## orthorhombic SrGaSi [Pmmm]
r2SCAN meta-GGA results
cell volume per atom: 23.9 A^3/atom

## YZn10Al2 [Fmmm]
r2SCAN meta-GGA results
cell volume per atom: 15.5 A^3/atom

## filled skutterudite PrRu4P12
r2SCAN meta-GGA results
cell volume per atom: 15.5 A^3/atom

## trigonal TlNiCoCl6 [P312]
r2SCAN+U+rVV10 results
cell volume per atom: 24.8 A^3/atom

## orthorhombic Cs2CdHfS4 [Fddd]
r2SCAN+rVV10 results
cell volume per atom: 33.4 A^3/atom

## monoclinic Ba4AuO [P21/m]
r2SCAN meta-GGA results
cell volume per atom: 47.2 A^3/atom

## orthorhombic SrLaMg4Pt2 [Amm2]
r2SCAN meta-GGA results
cell volume per atom: 24.0 A^3/atom

## orthorhombic Rb5I4Br [Immm]
r2SCAN+rVV10 results
cell volume per atom: 46.9 A^3/atom

## RbLiThS3 [Cmcm]
r2SCAN+rVV10 results
cell volume per atom: 26.5 A^3/atom

## trigonal Mg2CdSb2 [P3m1]
r2SCAN+rVV10 results
cell volume per atom: 26.1 A^3/atom

## hexagonal V4AlC2Sb [P-6m2]
r2SCAN meta-GGA results
cell volume per atom: 12.7 A^3/atom

## trigonal CsCdMn2Br8 [P-3]
r2SCAN+U+rVV10 results
cell volume per atom: 31.4 A^3/atom